Simulation summary

Ir$_{3}$RuSe$_{8}$ in R$\bar{3}$ by DFT-PBEsol → density of states within about 0.4 eV of the Fermi level 0.636 states/eV per atom
Si5Se5S in Cm, on the lattice of Ge5Se5S by DFT (r2SCAN) (remark: doubtful: it relaxed to a cell whose proportions differ from the given one's by over 8%) → density of states within about 0.4 eV of the Fermi level 0.269 states/eV per atom
Hf3TiSe5Te3 in P3m1 by rev-vdW-DF2 → density of states within about 0.4 eV of the Fermi level 0.318 states/eV per atom
PtMn in P4/mmm, +3% biaxial strain in the (100) plane, other dimensions held by AM05 (remark: doubtful: the run may have ended in a false, metastable or unconverged electronic or spin state) → density of states within about 0.4 eV of the Fermi level 0.595 states/eV per atom
Sr$_{3}$V$_{2}$Se$_{7}$ in I4/mmm, at a pressure of 4.5 GPa by DFT-PBEsol → density of states within about 0.4 eV of the Fermi level 0.595 states/eV per atom, spin polarisation near the Fermi level 65.66 %, largest spin moment on one atom 1.124 μB
MnFeSn in Pnma, -1.2% biaxial strain in the (001) plane by hybrid DFT (HSE06) → density of states within about 0.4 eV of the Fermi level 0.316 states/eV per atom, spin polarisation near the Fermi level -22.50 %, largest spin moment on one atom 3.800 μB
YPd$_{2}$Bi in P4/mmm, P4/mmm configuration, 33% heteroatomic pairs by TPSS (remark: doubtful) → density of states within about 0.4 eV of the Fermi level 0.533 states/eV per atom
TiHfZrTaSe$_{8}$ in Cm, at a pressure of 2 GPa by r2SCAN+rVV10 → density of states within about 0.4 eV of the Fermi level 0.327 states/eV per atom
NbCo$_{2}$ in P6$_{3}$/mmc, uniaxially strained by -1.5% along [0001], zero transverse strain by DFT-PBEsol → density of states within about 0.4 eV of the Fermi level 1.423 states/eV per atom, spin polarisation near the Fermi level -5.95 %, largest spin moment on one atom 0.613 μB, energy relative to the unstrained cell 3.782 meV/atom, uniaxial stress, positive in tension -6.934 GPa
Si$_{4}$CSn$_{2}$Ge in P1, Cm configuration, 67% heteroatomic pairs by DFT-PBEsol → density of states within about 0.4 eV of the Fermi level 0.226 states/eV per atom, energy relative to the Cm order with 100% unlike pairs -2.597 meV/atom
Sn$_{3}$Pb$_{3}$C$_{4}$Ge$_{2}$ in Pmm2, uniaxially strained by -1% along [100] by DFT (r2SCAN) → density of states within about 0.4 eV of the Fermi level 0.141 states/eV per atom, energy relative to the unstrained cell 0.911 meV/atom, uniaxial stress, positive in tension -1.317 GPa
Y$_{9}$Al$_{3}$SO$_{2}$ in P$\bar{3}$m1, uniaxially strained by -0.75% along [0001] by hybrid DFT (HSE06) → density of states within about 0.4 eV of the Fermi level 0.543 states/eV per atom